formula, system, functional, remark, D_0 [eV]
gas-phase dissociation AlMe(OAc) → AlMe + OAc, -, CCSD(T)//ωB97X-D3(BJ), not checked against measurements, 4.23
the gas-phase dissociation VI4 → VI3 + I, -, ωB97M-V//ωB97X-D3(BJ), "not checked against measurements; unsure, as CCSD(T) disagrees", 1.38
the gas-phase dissociation BCl3(thf) → BCl2(thf) + Cl, thf: tetrahydrofuran, B2GP-PLYP-D3(BJ)//ωB97X-D3(BJ), not checked against measurements, 4.95
the gas-phase dissociation CaF → Ca + F, -, CCSD(T)//ωB97X-D3(BJ), not checked against measurements, 5.44
the gas-phase dissociation Ru(CO)4(NMe3) → Ru(CO)3(NMe3) + CO, -, ωB97M-V//ωB97X-D3(BJ), not checked against measurements, 1.14
dissociation of CHClI2 into CClI2 and H in the gas phase, -, B2GP-PLYP-D3(BJ)//ωB97X-D3(BJ), not checked against measurements, 3.80
gas-phase dissociation MoCpMe(CO) → MoCpMe + CO, -, r2SCAN-D4//ωB97X-D3(BJ), not checked against measurements; a ground state's spin is unsure, 1.94
gas-phase dissociation TeH(iPr) → TeH + iPr, -, CCSD(T)//ωB97X-D3(BJ), not checked against measurements, 2.06
dissociation of CrCl3 into CrCl2 and Cl in the gas phase, -, PBE0-D3(BJ)//ωB97X-D3(BJ), not checked against measurements, 2.95
gas-phase dissociation 1-C4H8 → allyl + CH3, "parent molecule: 1-butene, allyl: allyl radical", B2GP-PLYP-D3(BJ)//ωB97X-D3(BJ), not checked against measurements, 3.09
the gas-phase dissociation TiF(OH)2 → Ti(OH)2 + F, -, r2SCAN-D4//ωB97X-D3(BJ), not checked against measurements, 6.47
gas-phase dissociation Fe(C2Me2)(CO)3 → Fe(CO)3 + MeC≡CMe, C2Me2: 2-butyne, PBE0-D3(BJ)//ωB97X-D3(BJ), not checked against measurements; the double hybrid and the other functionals disagree, 1.72